CdSnSTe (P2/m) by PBEsol => volume 25.1 Å³ per atom